DFT results

Within r2SCAN + Boltzmann transport, hcp Ru is found to have an EMFP at 295 K, ∥ a (ρλ product / phonon-limited resistivity) of 7.34 nm, an electron mean free path λ along c at 295 K, from the ρλ product and the phonon-limited resistivity of 7.04 nm, a λe along a (current-weighted, T = 295 K) of 8.98 nm and a current-weighted electron mean free path along the c axis at 295 K of 8.51 nm.